Simulation summary

crystal; symmetry; method; ΔHf [eV atom⁻¹]
WTi4C5; #160; PET-OMAD-S (machine-learned potential); -0.1
CaIr2Sn7; #139; r2SCAN meta-GGA; -0.3
NaLiAgF6; P-31c; PET-MAD-S 1.6 (machine-learned potential); -1.9
RhCu5; #164; r2SCAN meta-GGA; 0.0